When Al4Au4PdNi3Pt4 (I4mm) is calculated with DFT-LDA (remark: doubtful: it includes the strain energy of another functional's geometry), the formation energy per atom is -0.51 eV atom⁻¹.
When PbBaI (R-3m) is calculated with vdW-DF-cx, the formation energy per atom is -1.37 eV atom⁻¹.
When Ni2Co20FeMn (Amm2) is calculated with r2SCAN meta-GGA (remark: doubtful), the formation energy per atom is 0.00 eV atom⁻¹.
We ran DFT (PBEsol) on Sn2CuLa (Cmcm) and found that its formation energy per atom is -0.59 eV atom⁻¹.